Calculated properties

PBEsol ΔSCF on r2SCAN+rVV10 geometries gives a surface Co atom (bonded to 7 Si, and to Cl of the adsorbate; 0.4 Å below the adsorbate-free surface's top heavy atom) beside intact adsorbed WOCl4 on bare CoSi2(111), ending in a Si-Co-Si trilayer (coverage 0.91 per nm²) (remark: its lab check passed, but had no case like this; partly dissociated, with a bond stretched by over 18%; its calibration, in a metal, may not carry over; at best metastable, as a reacted form is lower) a Co 2p3/2 binding energy (referenced to the Fermi level, calibrated to one measured line) of 778.34 eV.
RPBE ΔSCF on r2SCAN+rVV10 geometries gives a surface Co atom (bonded to 9 Co, and to C of the adsorbate; level with the adsorbate-free surface's top heavy atom) beside intact adsorbed PhSH on bare Co(0001) surface (adsorbed at an areal density of 1.19/nm²) (remark: its lab check passed, but had no case like this; its calibration, in a metal, may not carry over; at best metastable, as a reacted form is lower; about the mean of a spin-split line) a Co 2p3/2 binding energy (referenced to the Fermi level, calibrated to one measured line) of 778.16 eV.
RPBE ΔSCF on r2SCAN+rVV10 geometries gives a Co atom (bonded to 5 C, and to Mo of the surface) of intact adsorbed dicobalt hexacarbonyl tert-butylacetylene on bare Mo(110) (coverage 0.65 per nm²) (remark: its lab check passed, but had no case like this; partly dissociated, with a bond stretched by over 18%; its calibration, in a metal, may not carry over; less sure for a transition metal in a compound) a Co 2p3/2 binding energy (referenced to the Fermi level, calibrated to one measured line) of 779.30 eV.